| crystal | symmetry | case | functional | result |
|---|---|---|---|---|
| tetragonal Al3Co2Ti | P4/mmm, #123 | - | GGA-PBEsol | electronic density of states near the Fermi level (within about 0.2 eV) 0.520 states/eV per atom; Hill shear modulus 100.6 GPa; polycrystalline Young's modulus (Hill) 249.1 GPa; elastic stiffness c11 282.5 GPa; elastic stiffness c12 86.22 GPa; elastic stiffness c13 121.6 GPa |
| cubic Te | Pm-3m, #221 | - | AM05 | electronic density of states near the Fermi level (within about 0.2 eV) 0.555 states/eV per atom; average Fermi velocity 15.93 10⁵ m/s; polarization-averaged intraband plasma energy 10.96 eV; product of resistivity and electron mean free path, averaged over directions 6.530 10⁻¹⁶ Ω m² |
| Heusler InPt2Sc | - | - | r²SCAN | electronic density of states near the Fermi level (within about 0.2 eV) 0.424 states/eV per atom; average Fermi velocity 7.945 10⁵ m/s |
| VNbMoP3 | R3 | +1.6% biaxial strain in the (0001) plane, other dimensions held | r²SCAN+D3(BJ)-ATM | electronic density of states near the Fermi level (within about 0.2 eV) 0.495 states/eV per atom; strain energy 8.927 meV per atom; mean in-plane normal stress in the tension-positive convention 6.056 GPa |
| rhombohedral Al4PdSi | R-3m, #166 | - | revTPSS | electronic density of states near the Fermi level (within about 0.2 eV) 0.314 states/eV per atom |
| WRu | Cmmm | on the lattice of TaRu | HSE | electronic density of states near the Fermi level (within about 0.2 eV) 0.272 states/eV per atom; average Fermi velocity 5.749 10⁵ m/s |
| orthorhombic NiSi | Pmmn, #59 | shear strain of +2.25% between the [001] and [010] directions | WC | electronic density of states near the Fermi level (within about 0.2 eV) 0.279 states/eV per atom; average Fermi velocity 5.767 10⁵ m/s |
| tetragonal Mn2PdTi3 | P4/mmm, #123 | - | BLYP | electronic density of states near the Fermi level (within about 0.2 eV) 0.464 states/eV per atom |